Simulation summary

Within DFT (PBEsol), magnesium diselenite (MgSe2O5) in C2/c is found to have a volume per atom of 13.2 Å³/atom.
Within PET-MAD-S 1.6 (machine-learned potential), CuAlAs2P2 in C2 (-1% equibiaxial strain in (001)) is found to have a volume per atom of 18.9 Å³/atom.